Q: What does hybrid DFT (HSE06) give for Ca2V3O8 (C2/m)?
A: The magnetic moment is 0.2 μB/atom.

Task: estimate the DFT (r2SCAN) result for RaMoF6 (R-3m) (ε_biax = +2% in the (11-20) plane, all other strains zero).
Answer: magnetic moment 0.2 μB/atom